Task: estimate the HSE06 hybrid DFT result for tetragonal In4GaP4As in I-4m2, No. 119 (P = 2 GPa) (remark: without LO-TO splitting).
Answer: highest phonon wavenumber at q = 0 (without LO–TO splitting) 356 cm⁻¹

Q: What does DFT-LDA give for cubic LiTiPdTl in F-43m, No. 216?
A: The effective mass of electrons is 1.80 m_0.